A neutral B-site vacancy in ZnRh₂B (space group P2₁/m, No. 11) (32-atom simulation cell) was studied in DFT (r2SCAN), where its mean outward NN displacement Δr around the defect equals 0.014 Å and its largest atomic shift in the host crystal equals 0.085 Å.